First-principles data

* MoYO4 [C2/c, no. 15]: r2SCAN+U avg. Bader vol. (Y) 11.9 Å³, avg. Bader vol. (Mo) 10.1 Å³, avg. Bader vol. (O) 12.8 Å³
* Ga3Pt2PdSc3 [P-62m, no. 189]: r2SCAN avg. Bader vol. (Sc) 10.6 Å³, avg. Bader vol. (Pd) 20.8 Å³, avg. Bader vol. (Pt) 25.6 Å³, avg. Bader vol. (Ga) 16.9 Å³
* W2O11P2 [Pnma, no. 62]: r2SCAN avg. Bader vol. (W) 9.0 Å³, avg. Bader vol. (P) 2.7 Å³, avg. Bader vol. (O) 15.8 Å³
* C12H14N2O10U [P-1, no. 2]: r2SCAN+rVV10 avg. Bader vol. (N) 15.7 Å³, avg. Bader vol. (H) 3.8 Å³, avg. Bader vol. (U) 14.6 Å³, avg. Bader vol. (C) 9.3 Å³, avg. Bader vol. (O) 17.2 Å³
* PrAuBi2 [P4/nmm]: r2SCAN+rVV10 avg. Bader vol. (Pr) 21.7 Å³, avg. Bader vol. (Au) 23.7 Å³, avg. Bader vol. (Bi) 31.4 Å³
* C3H3LiMnO6 [P2_13, no. 198]: r2SCAN+U+rVV10 avg. Bader vol. (Li) 3.0 Å³, avg. Bader vol. (Mn) 10.2 Å³, avg. Bader vol. (H) 7.9 Å³, avg. Bader vol. (C) 6.5 Å³, avg. Bader vol. (O) 15.9 Å³
* Au7Ag4Ge [P-1, no. 2]: r2SCAN avg. Bader vol. (Ag) 16.1 Å³, avg. Bader vol. (Au) 19.6 Å³, avg. Bader vol. (Ge) 15.0 Å³
* GaPtNd [Pnma, no. 62]: r2SCAN avg. Bader vol. (Nd) 19.2 Å³, avg. Bader vol. (Pt) 26.5 Å³, avg. Bader vol. (Ga) 16.5 Å³
* Hg3TlSb2Br3 [Pbcm, no. 57]: r2SCAN+rVV10 avg. Bader vol. (Tl) 33.1 Å³, avg. Bader vol. (Hg) 28.3 Å³, avg. Bader vol. (Sb) 30.2 Å³, avg. Bader vol. (Br) 36.2 Å³
* IrRh3Y4 [P4/mmm, no. 123]: r2SCAN avg. Bader vol. (Y) 14.3 Å³, avg. Bader vol. (Rh) 24.9 Å³, avg. Bader vol. (Ir) 27.7 Å³
* Bi5MoZr10 [I422, no. 97]: r2SCAN avg. Bader vol. (Zr) 18.6 Å³, avg. Bader vol. (Mo) 25.5 Å³, avg. Bader vol. (Bi) 31.5 Å³
* TlYZnS3 [Cmcm]: r2SCAN avg. Bader vol. (Tl) 30.9 Å³, avg. Bader vol. (Y) 14.2 Å³, avg. Bader vol. (Zn) 12.6 Å³, avg. Bader vol. (S) 30.4 Å³